First-principles data

[r2SCAN] KB2F7 [Pc, No. 7]: electronic permittivity = 1.79
[HSE06] chalcopyrite MgSiN2: theoretical band gap = 4.74 eV [observed: MgSiN2 (Pna21): band gap = 5.6 eV (X-ray emission and absorption)]
[r²SCAN+rVV10] Cs3Sc3Zr2S10 [Cm, No. 8]: density = 3.45 g/cm³, energy above competing phases = -22 meV/atom, cohesive energy = 5.22 eV/atom
[r2SCAN] Ni2Cr2S5 [C2/m, No. 12]: magnetic moment = 0.00 μB/atom
[DD-r²SCANH with spin-orbit coupling] KWB3O8 [P1, No. 1]: excess of the least direct gap over the band gap by DD-r2SCANH = 0.31 eV
[r²SCAN+rVV10] Y2PdTe6 [C2/m, No. 12]: theoretical band gap = 0.00 eV
[PBEsol, at 300 K with vibrations] PmRu2P2 [I4/mmm, No. 139]: volume at 300 K with vibrations by PBEsol = 15.93 Å³ per atom
[r²SCAN, harmonic] LiMoO2 [P-1]: lowest optical phonon at Γ (negative if imaginary) by r2SCAN = 208 cm⁻¹, highest phonon at Γ without the LO shift by r2SCAN = 688 cm⁻¹, lowest phonon among the waves that double the cell (negative if imaginary) by r2SCAN = 60 cm⁻¹, most imaginary phonon (negative, or 0 if there is none) by r2SCAN = 0 cm⁻¹, top of the phonon spectrum by r2SCAN = 761 cm⁻¹, mean phonon frequency by r2SCAN = 394 cm⁻¹